First-principles data

compound & space group & system & theory & remark & result \\
\hline
HfTiS₂Se₂ & P2/m & substitutional Sb impurity at the Ti site, 1 out of 4 & rev-vdW-DF2 & - & DOS near E_F (about ±0.4 eV) 0.261 states/eV per atom \\
Ti₅Al₃ & Fmmm & - & r2SCAN & - & DOS near E_F (about ±0.4 eV) 1.044 states/eV per atom \\
Lu₃Ru₂Ge₃ & Cmcm & - & HSE06 & - & DOS near E_F (about ±0.4 eV) 0.293 states/eV per atom \\
δ-Al₃Ni₂ & P3̄m1 & substitutional Pb impurity at the Ni site, 1 out of 12 & PBEsol & - & DOS near E_F (about ±0.4 eV) 0.230 states/eV per atom \\
Ga₂Al₄N₃As₃ & P3m1 & substitutional Se impurity at the As site (next to 1 Al and 3 Ga), 1 out of 9 & PBEsol & - & DOS near E_F (about ±0.4 eV) 0.138 states/eV per atom \\
La₂InGe₂ & P4/mbm & substitutional Pb impurity at the In site, 1 out of 6 & HISS & - & DOS near E_F (about ±0.4 eV) 0.358 states/eV per atom \\
B2 VRu & - & substitutional In impurity at the vanadium site, doped with 6.25% indium & HSE06 & - & DOS near E_F (about ±0.4 eV) 0.857 states/eV per atom \\
Sc₄TiN₅ & I4/mmm & - & SCAN+rVV10 & - & DOS near E_F (about ±0.4 eV) 0.155 states/eV per atom \\
Ba₄RhO₆ & I4/mmm & - & AM05 & - & DOS near E_F (about ±0.4 eV) 0.390 states/eV per atom \\
spinel MnFe₂O₄ & Fd3̄m & substitutional Ru impurity at the Fe site, 1 out of 8 & SCAN+rVV10 & doubtful & DOS near E_F (about ±0.4 eV) 0.400 states/eV per atom; spin polarization near the Fermi level -37.26 %; net spin magnetization integrated over the cell 51.62 μB; largest single-site spin moment (m_max) 4.465 μB \\
MoSn₃S₄Te₄ & Cm & - & AM05 & - & DOS near E_F (about ±0.4 eV) 0.502 states/eV per atom \\
MgCuPI & Pmm2 & neutral P vacancy, 32-atom cell & LAK & - & DOS near E_F (about ±0.4 eV) 0.231 states/eV per atom \\
Ba₈Pt₃S & R3̄m & substitutional Sr impurity at the Ba site (next to 2 Pt and 1 S), doped with 12.5% strontium & LDA & - & DOS near E_F (about ±0.4 eV) 0.712 states/eV per atom \\
W₄NiIr₅Co₆ & Pmm2 & middle pair & r2SCAN+rVV10 & - & DOS near E_F (about ±0.4 eV) 0.532 states/eV per atom; spin polarization near the Fermi level 7.12 %; net spin magnetization integrated over the cell 12.39 μB; largest single-site spin moment (m_max) 1.518 μB \\
Cs₂IrClBr₅ & I4mm & - & r2SCAN+rVV10 & - & DOS near E_F (about ±0.4 eV) 0.565 states/eV per atom; spin polarization near the Fermi level -52.60 %; largest single-site spin moment (m_max) 0.547 μB \\
La₆CoZn₂ & P6̄2m & - & OFR2 & - & DOS near E_F (about ±0.4 eV) 1.253 states/eV per atom \\